Computed values

HSE06-D3(BJ)//r2SCAN+rVV10 with a ωB97M-V cluster correction predicts that the etch step (*Si)(*SiH)SiF2 + HF(g) + NH3(g) → (*SiH)SiF3 + *SiH + NH3(g) (HF breaking the Si-Si back bond, with NH3 as the proton's relay; once the site has reacted with 1 HF) on Si(110):H (1 H per top Si) (1.25 nm² supercell) (remark: r2SCAN+rVV10 missed its lab check on barriers) has a ΔE‡ from an intermediate of 0.22 eV and a transition state energy ETS referenced to the free reactants of -0.74 eV.
rev-vdW-DF2//r2SCAN+rVV10 gives the etch step (*N)2SiF2 + HCl(g) → (*N)SiClF2 + *NH (HCl breaking the Si-N back bond; once the site has reacted with 1 HF; the site also has a dative bond to *NH2) on β-phase Si3N4(0001) with mixed surface termination, 6.0 NH2 plus 6.0 NH per nm² (surface unit cell of 1.50 nm²) (remark: r2SCAN+rVV10 missed its lab check on barriers; a higher saddle may lie on the way; a lower path may exist) an activation barrier relative to the adsorbed state of 2.95 eV, an apparent activation barrier relative to the separated reactants of 1.97 eV and a reverse reaction barrier of 1.77 eV.
HSE06-D3(BJ)//r2SCAN+rVV10 predicts that the reaction O-H* + Si3H8 → O-SiH2(SiH3)* + SiH4 (first ligand exchange) on α-cristobalite SiO2(101) at a hydroxyl coverage of 4.9 nm⁻² (one OH per silanol Si) (1.63 nm² surface cell) (remark: r2SCAN+rVV10 missed its lab check on barriers) has an energy barrier relative to the adsorbed reactants of 1.79 eV, a transition state energy ETS referenced to the non-interacting reactants of 1.19 eV, an Ea,rev (from adsorbed products) of 2.43 eV and an overall Ea (max. rise from any state to a later state, incl. desorption) of 1.79 eV.
r2SCAN+rVV10 gives the reaction OH* + N2H4 → NHNH2* + H2O (surface group's replacement) on hydroxylated C-type (bixbyite) Y2O3(111) with 3.1 bridging OH per nm² (1.94 nm² surface cell) (remark: not checked against measurements; a higher saddle may lie on the way; the saddle covers only part of the step; the saddle may be that of another motion) an energy barrier relative to the adsorbed reactants of 0.88 eV, a transition state energy ETS referenced to the non-interacting reactants of -0.41 eV, a reverse barrier from an intermediate of 0.37 eV and an overall Ea (max. rise from any state to a later state, incl. desorption) of 1.64 eV.
RPBE//r2SCAN+rVV10 gives the etch step (*Ge)Ge(OH)3 + H2O(g) → *GeH + Ge(OH)4(g) (H2O breaking the last Ge-Ge back bond) on Ge(111):H (1 H per top Ge) (1.25 nm² supercell) (remark: r2SCAN+rVV10 missed its lab check on barriers) an activation barrier relative to the adsorbed reactants of 1.68 eV, a transition state energy ETS referenced to the free reactants of 1.48 eV and a reverse barrier height measured from the adsorbed product state of 1.19 eV.
ωB97M-V//r2SCAN+rVV10 gives the ligand transfer F* + GaCl3 → Cl* + GaFCl2, which hands Cl to a top Zr atom (originally bonded to 6 F) on β-ZrF4 (-111) facet (surface unit cell of 1.80 nm²) (remark: r2SCAN+rVV10 missed its lab check on barriers; a higher saddle may lie on the way; a lower path may exist; the barrier may be largely the molecule's release from another site) an activation barrier relative to the adsorbed state of 0.66 eV, an apparent activation barrier relative to the separated reactants of -0.49 eV, an Ea,rev (from the adsorbed products) of 0.11 eV and an overall activation barrier including product desorption (maximum energy increase from any state to a subsequent one) of 1.82 eV.
r2SCAN+rVV10 gives the reaction PH3(g) → PH2* + H* (dissociative adsorption) at two neighbouring top atoms (bare Si and bare Si) on otherwise H-saturated 4H-SiC(0001) (surface cell area 0.98 nm²) (remark: this method missed its lab check on barriers; a spin crossing wasn't calculated) an activation barrier relative to the adsorbed state of 0.08 eV and an Ea,rev of 2.31 eV.
HSE06-D3(BJ)//r2SCAN+rVV10 with a ωB97M-V cluster correction gives the etch step (*Ge)SiCl3 + Cl(g) → *Ge• + SiCl4(g) (Cl• breaking the last Si-Ge back bond, from the Si side; once the site has reacted with 2 Cl2) on Si0.5Ge0.5(100) (2×1) reconstruction with one Cl on each atom of the dimers (at a site where one Si atom starts bonded to Cl at 2.07, Cl at 2.07, Cl at 2.09, Cl at 2.68, Ge at 2.55 Å, 1.22 nm² cell) (remark: r2SCAN+rVV10 missed its lab check on barriers; includes the strain of a crowded layer; one random arrangement of the alloy; semilocal DFT tends to lower or remove radicals' barriers) an activation barrier relative to the adsorbed state of 0.72 eV.
HSE06-D3(BJ)//r2SCAN+rVV10 gives the reaction O-H* + TiF4 → O-TiF3* + HF (first ligand exchange) on hydroxylated α-Al2O3(0001) surface with 15.3 nm⁻² of bridging OH (1.37 nm² surface cell) (remark: r2SCAN+rVV10 missed its lab check on barriers) an energy barrier relative to the adsorbed reactants of 0.38 eV, a transition state energy ETS referenced to the non-interacting reactants of -0.82 eV, an Ea,rev (from adsorbed products) of 1.03 eV and an overall Ea (max. rise from any state to a later state, incl. desorption) of 0.77 eV.
r2SCAN+rVV10 gives the etch step Br2(g) → Br (on 1 Hf and 1 O) + Br (on 1 Hf) (Br2 breaking its Br-Br bond) on clean amorphous HfO2 surface (surface unit cell of 1.19 nm²) (remark: not checked against measurements; a lower path may exist; one patch of a glass that a learned potential made) an activation barrier from the start of the path of 0.16 eV, an apparent activation barrier relative to the separated reactants of -1.00 eV, a reverse reaction barrier of 0.20 eV and an effective activation energy Ea,eff (largest uphill climb from any state to a later one) of 0.16 eV.
RPBE//r2SCAN+rVV10 gives the ligand transfer F* + AlCl(CH3)2 → CH3* + AlFCl(CH3), which hands CH3 to the added Al atom (originally bonded to 5 F; already with 1 CH3 in place of as many F) on α-AlF3(01-12) with a single AlF3 ad-unit (surface unit cell of 1.92 nm²) (remark: r2SCAN+rVV10 missed its lab check on barriers; a higher saddle may lie on the way; a lower path may exist; the barrier may be largely the molecule's release from another site; the saddle covers only part of the step) an activation barrier relative to the adsorbed state of 1.39 eV, an apparent activation barrier relative to the separated reactants of 0.41 eV, an Ea,rev (from the adsorbed products) of 1.98 eV and an overall activation barrier including product desorption (maximum energy increase from any state to a subsequent one) of 1.67 eV.
HSE06-D3(BJ)//r2SCAN+rVV10 gives the reaction Al(CH3)2* + H* → AlCH3* + CH4(g) (elimination from an adsorbed fragment; the group's CH3 leaves with the other site's H) at two bonded surface atoms (Al-H and N-Al(CH3)2) on otherwise uncovered AlN(10-10) (1.23 nm² surface cell) (remark: not checked against measurements; a higher saddle may lie on the way; the forward barrier counts from a state in which a bond has already changed; the saddle covers only a later part of the step; the surface rearranged as it relaxed) a ΔE‡ from the start of the reaction path of 2.21 eV.